Crystal & Symmetry & Case & Method & Remark & top zone-centre optical mode [cm^-1] \\
\hline
Bi$_2$FeAlO$_6$ & R3, rhombohedral & - & MACE-MPA-0+D3(BJ) (machine-learned potential) & without LO-TO splitting & 609 \\
BaSiSb$_2$ & P3m1, trigonal & - & MACE-MPA-0 (machine-learned potential) & without LO-TO splitting & 315 \\
In$_2$Ga$_2$SeTe$_3$ & Fmm2, orthorhombic & - & SevenNet-l3i5 (machine-learned potential) & without LO-TO splitting & 227 \\
NiCu$_3$Al & R3m, rhombohedral & - & EAM (force field) & without LO-TO splitting & 272 \\
WC-type molybdenum mononitride & - & - & DFT (r2SCAN) & without LO-TO splitting & 496 \\
WGa$_2$ & P6$_3$/mmc, hexagonal & - & MACE-MPA-0 (machine-learned potential) & without LO-TO splitting & 349 \\
spinel CdGa2O4 & Fd-3m & - & DFT (r2SCAN) & without LO-TO splitting & 721 \\
anti-K2NiF4-type Ca$_4$P$_2$O & - & +1.5% biaxial strain in the (110) plane & DFT (LDA) & without LO-TO splitting & 478 \\